- reaction of Al(CH3O)Cl2 with CH3OH to form Al(CH3O)2Cl and HCl in the gas phase: collision-limit rate theory on ωB97M-V//ωB97X-D3(BJ) (remark: this method missed its lab check on rates; no saddle was found, and the real rate may be far lower; the pair may be trapped as a complex) log10 of an upper bound on the reaction probability per collision (100 °C, high-pressure limit) -4.0, log10 of an upper bound on the reaction probability per collision (200 °C, high-pressure limit) -3.5, log10 of an upper bound on the reaction probability per collision (300 °C, high-pressure limit) -3.1, log10 of an upper bound on the reaction probability per collision (400 °C, high-pressure limit) -2.9
- gas-phase formation of HfH3Cl and AlH2Cl from HfH2Cl2 and AlH3 via ligand exchange: collision-limit rate theory on ωB97M-V//ωB97X-D3(BJ) (remark: not checked against measurements; no saddle was found, and the real rate may be far lower; the pair may be trapped as a complex) log10 of an upper bound on the reaction probability per collision (100 °C, high-pressure limit) -7.1, log10 of an upper bound on the reaction probability per collision (200 °C, high-pressure limit) -5.5, log10 of an upper bound on the reaction probability per collision (300 °C, high-pressure limit) -4.5, log10 of an upper bound on the reaction probability per collision (400 °C, high-pressure limit) -3.7
- the gas-phase protolysis TaH(CH3)3Cl + H2 → TaH2(CH3)3 + HCl: collision-limit rate theory on ωB97M-V//ωB97X-D3(BJ) (remark: this method missed its lab check on rates; no saddle was found, and the real rate may be far lower) log10 of an upper bound on the reaction probability per collision (100 °C, high-pressure limit) -21.5, log10 of an upper bound on the reaction probability per collision (200 °C, high-pressure limit) -16.7, log10 of an upper bound on the reaction probability per collision (300 °C, high-pressure limit) -13.6, log10 of an upper bound on the reaction probability per collision (400 °C, high-pressure limit) -11.4
- gas-phase formation of WH4(O) and AlH2Cl from WH3(O)Cl and AlH3 via ligand exchange: collision-limit rate theory on ωB97M-V//ωB97X-D3(BJ) (remark: not checked against measurements; no saddle was found, and the real rate may be far lower; the pair may be trapped as a complex) log10 of an upper bound on the reaction probability per collision (100 °C, high-pressure limit) -3.3, log10 of an upper bound on the reaction probability per collision (200 °C, high-pressure limit) -2.4, log10 of an upper bound on the reaction probability per collision (300 °C, high-pressure limit) -1.9, log10 of an upper bound on the reaction probability per collision (400 °C, high-pressure limit) -1.5
- reaction of WH3(O)F with H2 to form WH4(O) and HF in the gas phase: collision-limit rate theory on ωB97M-V//ωB97X-D3(BJ) (remark: this method missed its lab check on rates; no saddle was found, and the real rate may be far lower) log10 of an upper bound on the reaction probability per collision (100 °C, high-pressure limit) -25.1, log10 of an upper bound on the reaction probability per collision (200 °C, high-pressure limit) -19.6, log10 of an upper bound on the reaction probability per collision (300 °C, high-pressure limit) -16.1, log10 of an upper bound on the reaction probability per collision (400 °C, high-pressure limit) -13.6